Simulation summary

Cu₁₅Ni₄Rh (P4/mmm) | MACE-MPA-0 (machine-learned potential) | formation enthalpy: 0.02 eV/atom
(100)-oriented CoH₃Lu surface (Cmcm), film thickness 7.1 Å | DFT-r2SCAN | ionisation energy: 3.32 eV
AlHg₂In₇Sb₈Te₂ (Pm) | DFT-r2SCAN | alloy formation enthalpy from the R3m parent compounds HgIn₄Sb₄Te and HgAl₄Sb₄Te: 4.776 meV per atom
Al₄PdPt₃Sr₂ (P4̄m2), neutral Al-on-Pt antisite defect (Al_Pt) (4-fold site), supercell of 30 atoms | DFT-r2SCAN | electronic density of states near the Fermi level (within about 0.4 eV): 0.466 states/eV per atom
YScCu2O4 (P-3m1) | DFT-HSE06 | cell volume per atom: 14.1 A^3/atom
C₄Ta₃Zr (I4/mmm), neutral Zr-on-Ta antisite defect (Zr_Ta) (site 2 of 2), supercell of 40 atoms | DFT-r2SCAN | average outward relaxation of the first-neighbor shell around the defect: 0.047 Å | maximum change in position of a host atom: 0.051 Å
Cd3SnTe4 (Pm-3m) | DFT-PBEsol | electronic density of states near the Fermi level (within about 0.4 eV): 0.229 states/eV per atom | Hill-averaged shear modulus G_H: 25.70 GPa | VRH-averaged elastic modulus E: 66.77 GPa | alloy formation enthalpy from the Fm3̄m parent compounds SnTe and CdTe: -15.87 meV per atom | Voigt-Reuss-Hill Poisson ratio ν_VRH: 0.299 | polycrystalline P-wave velocity: 3.528 km/s
(112̄0)-oriented In₃Te surface (R3̄m), film thickness 4.1 Å | TM (remark: doubtful: it includes the strain energy of another functional's geometry) | surface energy γ: 0.48 J m⁻²
(100)-oriented Nb₂Te₃ surface (C2/m), film thickness 12.4 Å | DFT-HSE06 | theoretical band gap E_g: 0.00 eV
IN₃Rb₂ (P4/mbm) | DFT-r2SCAN | theoretical widest DOS gap near the Fermi level E_F: 4.668 eV | theoretical HOMO-LUMO gap: 4.668 eV
Al₂₇Cu₂Ni₁₆ (R3m), far configuration | DFT-r2SCAN | electronic density of states near the Fermi level (within about 0.4 eV): 0.237 states/eV per atom | E_int of the pair (< 0 for attraction): 0.005 eV
Ba₂CoN₂, slab model of the (001) surface, film thickness ~13 Å, plane indexed on the ordered lattice, P replacing the outermost N atoms | DFT-HSE06 | magnetic moment per atom: 0.60 μB/atom
(100)-oriented CdO₄Se surface (Pmn2₁), film thickness 9.9 Å | MACE-MPA-0+D3(BJ) (machine-learned potential) | surface energy γ: 0.56 J m⁻²
Au₂BiRb₄Sb (Amm2), Cd atom occupying an Au lattice site (Cd_Au), 1 in every 8 substituted | DFT-HSE06 (remark: doubtful) | total spin moment m_s of the cell: 0.250 μB | maximum site-projected spin moment: 0.027 μB
CoSe (R3̄m), 2D sheet, 4 ML | rMS-RPBEl | electronic density of states near the Fermi level (within about 0.2 eV): 0.888 states/eV per atom
LaO₁₂Ta₄ (Im3̄m), Nb atom occupying a Ta lattice site (Nb_Ta), 1 in every 8 substituted | vdW-DF-C09 (remark: doubtful: it includes the strain energy of another functional's geometry) | substitution energy E_sub: 0.77 eV
Cu₄NaO₁₂Te₂Tl₃ (C2/m), Sb atom occupying a Cu lattice site (Sb_Cu), 1 in every 8 substituted | AK13 (remark: not the ground state; doubtful) | total spin moment m_s of the cell: 4.006 μB | maximum site-projected spin moment: 0.603 μB
BeMgP₄Sn₂ (I4̄), Zn atom occupying a Mg lattice site (Zn_Mg), 1 in every 4 substituted | DFT-PBEsol | substitution energy E_sub: 0.33 eV
(110)-oriented FeIr₂Ti₃ surface (P4/mmm), film thickness 6.2 Å | DFT-r2SCAN | vacuum work function: 4.27 eV
Al₆GaInSb₈ (Cm) | DFT-PBEsol | hole conductivity effective mass (directional harmonic mean): 0.149 m₀ | alloy formation enthalpy from the P3m1 parent compounds InAl₃Sb₄ and GaAl₃Sb₄: -0.504 meV per atom
(110)-oriented Al₅CoCu₃Ni surface (P4mm), film thickness 6.2 Å | DFT-HSE06 | maximum site-projected spin moment: 1.681 μB
Au₃Ba₃GeIn₆Si₂ (Fmm2) | DFT-r2SCAN | cell volume per atom: 25.5 A^3/atom
(100)-oriented CrFeSi₂Y surface (I4̄m2), film thickness 7.7 Å | WC (remark: doubtful: it includes the strain energy of another functional's geometry) | surface energy γ: 2.31 J m⁻²
(010)-oriented AlPdPt₂Ti₃Zn₂ surface (Amm2), film thickness 6.4 Å | DFT-HSE06 | vacuum work function: 4.47 eV